Simulation summary

Compound  Symmetry  Case  Functional  Remark  Result
TaIr<sub>2</sub>  Pnma, no. 62  -  DFT-r2SCAN  -  compression modulus 320 GPa
B6N5  P21/c  -  DFT-r2SCAN  -  formation energy per atom -1.09 eV per atom
NaSr<sub>2</sub>LaMg<sub>4</sub>Be<sub>4</sub>Al<sub>8</sub>N<sub>16</sub>  I-4, no. 82  without spin polarization  DFT-r2SCAN  -  formation energy per atom -1.26 eV per atom
B20 FeGe(110) surface  P2<sub>1</sub>3, no. 198  -  DFT-r2SCAN  -  work function φ 4.84 eV
NiFe<sub>2</sub>O<sub>4</sub>(130) surface  Imma, no. 74  -  DFT-r2SCAN  may be polar  surface energy 1.41 J/m²
Sc<sub>4</sub>TaC<sub>4</sub>(151) surface  C2/m, no. 12  -  DFT-r2SCAN  -  work function φ 3.66 eV
In3GaN4  I-42m  -  DFT-r2SCAN  -  formation energy per atom -0.20 eV per atom
SrCa2O3  C2/m  -  DFT-r2SCAN  -  vertical energy gap from the conduction band edge to the next band up 2.38 eV; minimum splitting between the top two valence bands near the VBM 0.00 eV; hole effective mass in the lightest direction 1.32 m₀; hole effective mass in the heaviest direction 1.52 m₀; abs(E<sub>v</sub>↑ − E<sub>v</sub>↓) 0.00 eV; VB1–VB2 splitting at the VBM 0.01 eV